Simulation summary

ωB97X-D3(BJ) run on gaseous Ga(GeH3)Cl2, name: dichloro(germyl)gallium finished: net atomic charge of gallium in the Hirshfeld scheme = 0.41 e, Hirshfeld charge on the germyl ligand = 0.03 e, partial charge per Cl atom (Hirshfeld) = -0.22 e